Compound; Space group; System; Method; Mean atomic volume [Å³/atom]
LaAuSO2; P21; -2.4% biaxial strain in the (001) plane; DFT (r2SCAN); 19.7
cubic Cr7Ge; Pm-3; +1% biaxial strain in the (001) plane; HISS; 11.5